Simulation summary

Calculations on VW8Mo4(10-11) surface (R-3m) (7.6 Å film) with hybrid DFT (HSE06) yield a work function of 4.22 eV.

With DFT-PBEsol, we obtain for the (010) surface of Au3In4Sb2 (Immm) (9.4 Å film) a work function of 4.49 eV.

With DFT-PBEsol, we obtain for a (001)-oriented slab of chromium tetraphosphide (about 11 Å thick, with As for the outermost P) a work function of 5.00 eV.

Calculations on CoPt5(010) surface (Cmmm) (11.6 Å film) with N12 yield a work function of 5.23 eV.

Calculations on Ni2CuAl4(010) surface (Amm2) (6.9 Å film) with MS1 yield a work function of 4.10 eV.

Calculations on WGeAs(010) surface (C2/m) (9.8 Å film) with BEEF-vdW yield a work function of 5.00 eV.

Calculations on LaCo2(11-20) surface (P6/mmm) (3.9 Å film) with AM05 yield a work function of 3.06 eV.

Calculations on V3Mn2Fe(110) surface (P4/mmm) (8.0 Å film) with DFT (r2SCAN) (remark: doubtful) yield a work function of 4.53 eV.

Calculations on La5PAs4(010) surface (Immm) (12.2 Å film) with rev-vdW-DF2 yield a work function of 3.93 eV.

With DFT-PBEsol, we obtain for the (010) surface of HfRhAl (Pnma) (8.5 Å film) a work function of 4.48 eV.

Calculations on V5Al(100) surface (Cmmm) (8.6 Å film) with r²SCAN+D3(BJ)-ATM yield a work function of 5.03 eV.

Calculations on BaGeAs(11-20) surface (P-6m2) (9.2 Å film) with hybrid DFT (HSE06) yield a work function of 3.16 eV.

With SOGGA, we obtain for Ag4Cu(001) surface (Cmcm) (4.0 Å film) a work function of 4.47 eV.

Calculations on PtAu3(110) surface (Pmmm) (7.0 Å film) with TM yield a work function of 5.32 eV.

With hybrid DFT (HSE06), we obtain for a (11-20)-oriented slab of HfAgZn (about 9 Å thick) a work function of 4.46 eV.

Calculations on SrPd2Bi(100) surface (Pna2_1) (11.6 Å film) with MS1 yield a work function of 2.72 eV.

Calculations on the (100) surface of SrZn2AlSi (I4mm) (4.2 Å film) with SG4 yield a work function of 3.34 eV.

With HSE12, we obtain for FeAl6Ge2(10-10) surface (P-62m) (5.8 Å film) (remark: doubtful) a work function of 3.95 eV.

Calculations on Mn3FeNi2(110) surface (P4/mmm) (4.0 Å film) with LDA+SOC yield a work function of 4.64 eV.

Calculations on Ta6WMo5(001) surface (Immm) (13.5 Å film) with DFT (r2SCAN) yield a work function of 4.67 eV.

Calculations on BaPtAl2(11-20) surface (R3m) (4.4 Å film) with optB88-vdW yield a work function of 3.29 eV.

With OFR2, we obtain for CaRhGa3(100) surface (I4mm) (12.6 Å film) (remark: doubtful: the cell's symmetry or starting geometry may have kept it from a lower structure) a work function of 3.65 eV.

Calculations on RuRh2Pt(100) surface (I4/mmm) (5.7 Å film) with hybrid DFT (HSE06) yield a work function of 4.98 eV.

With r²SCAN+rVV10, we obtain for Nb4V2C3(10-10) surface (P31m) (18.2 Å film) a work function of 3.50 eV.

With DFT-PBEsol, we obtain for ScZrRh2(110) surface (Fm-3m) (4.6 Å film) (remark: doubtful) a work function of 3.83 eV.

With DFT (LDA), we obtain for the (010) surface of Mg2ZrIr3 (Cmmm) (20.1 Å film) a work function of 4.72 eV.

Calculations on cubic UNi2Sn(110) surface (9.0 Å film) with DFT (LDA) yield a work function of 3.62 eV.

Calculations on TaNbNi(100) surface (Fddd) (6.3 Å film) with r²SCAN+SOC yield a work function of 4.33 eV.

Calculations on the (100) surface of Ba2Fe2OSe2F2 (I4/mmm) (6.2 Å film) with DFT (r2SCAN) yield a work function of 2.92 eV.

Calculations on VW8(100) surface (I4/mmm) (18.8 Å film) with DFT-PBEsol yield a work function of 4.32 eV.

Calculations on the (001) surface of ScHf4N4 (I4/m) (9.0 Å film) with DFT-PBEsol yield a work function of 2.67 eV.

With HISS, we obtain for the (001) surface of Ti3SiC (Pnma) (5.9 Å film) a work function of 4.14 eV.